Calculated properties

| compound | case | functional | remark | result |
|---|---|---|---|---|
| gaseous CoI(CO)2 | name: dicarbonyliodocobalt | G0W0@ωB97X-D3(BJ)//ωB97X-D3(BJ) | not checked against measurements | negative of the energy of occupied level 19 relative to vacuum, counted from the highest, degenerate levels grouped 36.3 eV |
| gaseous Pt(acac)2 | name: bis(acetylacetonato)platinum | G0W0@ωB97X-D3(BJ)//ωB97X-D3(BJ) | not checked against measurements | negative of the energy of occupied level 19 relative to vacuum, counted from the highest, degenerate levels grouped 15.0 eV; negative of the energy of occupied level 20 relative to vacuum, counted from the highest, degenerate levels grouped 15.2 eV; negative of the energy of occupied level 21 relative to vacuum, counted from the highest, degenerate levels grouped 16.2 eV; negative of the energy of occupied level 22 relative to vacuum, counted from the highest, degenerate levels grouped 16.6 eV; negative of the energy of occupied level 23 relative to vacuum, counted from the highest, degenerate levels grouped 17.0 eV; negative of the energy of occupied level 24 relative to vacuum, counted from the highest, degenerate levels grouped 17.2 eV |
| gaseous La(iPr-fmd)2 | name: bis(N,N'-diisopropylformamidinato)lanthanum | G0W0@ωB97X-D3(BJ)//ωB97X-D3(BJ) | not checked against measurements | negative of the energy of occupied level 19 relative to vacuum, counted from the highest, degenerate levels grouped 18.2 eV; negative of the energy of occupied level 20 relative to vacuum, counted from the highest, degenerate levels grouped 18.7 eV; negative of the energy of occupied level 21 relative to vacuum, counted from the highest, degenerate levels grouped 19.9 eV; negative of the energy of occupied level 22 relative to vacuum, counted from the highest, degenerate levels grouped 22.3 eV; negative of the energy of occupied level 23 relative to vacuum, counted from the highest, degenerate levels grouped 23.5 eV; negative of the energy of occupied level 24 relative to vacuum, counted from the highest, degenerate levels grouped 24.1 eV |
| gaseous Hf(MeCp)2Me(OMe) | name: methoxo(methyl)bis(methylcyclopentadienyl)hafnium | G0W0@ωB97X-D3(BJ)//ωB97X-D3(BJ) | not checked against measurements | negative of the energy of occupied level 19 relative to vacuum, counted from the highest, degenerate levels grouped 21.3 eV; negative of the energy of occupied level 20 relative to vacuum, counted from the highest, degenerate levels grouped 21.4 eV; negative of the energy of occupied level 21 relative to vacuum, counted from the highest, degenerate levels grouped 22.3 eV; negative of the energy of occupied level 22 relative to vacuum, counted from the highest, degenerate levels grouped 23.8 eV; negative of the energy of occupied level 23 relative to vacuum, counted from the highest, degenerate levels grouped 26.9 eV; negative of the energy of occupied level 24 relative to vacuum, counted from the highest, degenerate levels grouped 29.4 eV |
| gaseous MoCpMe(CO) | name: carbonyl(cyclopentadienyl)(methyl)molybdenum | G0W0@ωB97X-D3(BJ)//ωB97X-D3(BJ) | not checked against measurements; a ground state's spin is unsure | negative of the energy of occupied level 19 relative to vacuum, counted from the highest, degenerate levels grouped 18.1 eV; negative of the energy of occupied level 20 relative to vacuum, counted from the highest, degenerate levels grouped 18.5 eV; negative of the energy of occupied level 21 relative to vacuum, counted from the highest, degenerate levels grouped 20.8 eV; negative of the energy of occupied level 22 relative to vacuum, counted from the highest, degenerate levels grouped 23.0 eV; negative of the energy of occupied level 23 relative to vacuum, counted from the highest, degenerate levels grouped 27.4 eV; negative of the energy of occupied level 24 relative to vacuum, counted from the highest, degenerate levels grouped 33.5 eV |
| gaseous WCl5(C2H4) | name: pentachloro(ethylene)tungsten | G0W0@ωB97X-D3(BJ)//ωB97X-D3(BJ) | not checked against measurements | negative of the energy of occupied level 19 relative to vacuum, counted from the highest, degenerate levels grouped 25.0 eV; negative of the energy of occupied level 20 relative to vacuum, counted from the highest, degenerate levels grouped 25.6 eV; negative of the energy of occupied level 21 relative to vacuum, counted from the highest, degenerate levels grouped 25.9 eV |